DFT results

| crystal | system | functional | remark | result |
|---|---|---|---|---|
| gas-phase abstraction Ni(Me-amd)2 + CH3 → Ni(CH3NC(CH2)NCH3)(Me-amd) + CH4 | Me-amd: N,N'-dimethylacetamidinate | transition-state theory with Eckart tunneling on ωB97M-V//ωB97X-D3(BJ) | not checked against measurements | log₁₀ of the second-order rate constant (cm³ molecule⁻¹ s⁻¹) in the infinite-pressure limit at 100 °C -18.5; log₁₀ of the second-order rate constant (cm³ molecule⁻¹ s⁻¹) in the infinite-pressure limit at 200 °C -17.5; log₁₀ of the second-order rate constant (cm³ molecule⁻¹ s⁻¹) in the infinite-pressure limit at 300 °C -16.8; log₁₀ of the second-order rate constant (cm³ molecule⁻¹ s⁻¹) in the infinite-pressure limit at 400 °C -16.2 |
| p(2×2)-O/Ir(111) (0.25 ML, fcc hollow) | Cl atom (bonded to Sn, and to Ir of the surface; one of 2 alike) of intact adsorbed SnCl4, θ = 0.98 nm⁻² | r2SCAN ΔSCF on r2SCAN+rVV10 geometries | not checked against measurements; at best metastable, as a reacted form is lower | Cl 2p3/2 binding energy shift relative to Cl bonded to Sn in gas-phase SnCl4 (work function of the adsorbate-free surface added) -2.92 eV; Cl 2p3/2 BE shift, initial-state part (adsorbate-free surface WF added, reference: Cl bonded to Sn in gas-phase SnCl4) -0.11 eV; electronic relaxation part of the work-function-corrected chlorine 2p3/2 XPS shift vs. Cl attached to Sn in SnCl4 vapour (Φ of the adsorbate-free surface added) -2.81 eV |
| amorphous InGaZnO4 surface carrying 6.9 × 10¹⁴ OH/cm² | band of the O-H stretch of hydrogen-bonded OH bonded to Ga and In (one mode per cell) at the reacting site before the step O-SiH2(NHtBu)* + H2O → O-SiH2(OH)* + tBuNH2 (earlier: SiH2(NHtBu)2 binds at O-H and loses NHtBu as tBuNH2), slab model with a cell area of 1.2 nm² | DFT (PBEsol) | not checked against measurements; one small patch, and a learned potential made the glass | out-of-plane IR intensity per cell 380 km/mol |
| splitting of surface-bound N(CH3)2 into adsorbed CH3NCH2 and one hydrogen adatom on the aluminum-terminated (110) face of Al3Ti precovered with 11.4 carbon atoms per square nanometer | periodic surface cell of 1.4 square nanometres | r2SCAN+rVV10//rev-vdW-DF2 | not checked against measurements; the surface itself rearranges; an adsorbed state may be short-lived; may include a further rebuilding of the surface | surface reaction energy ΔE, each adsorbate in its own cell 0.35 eV |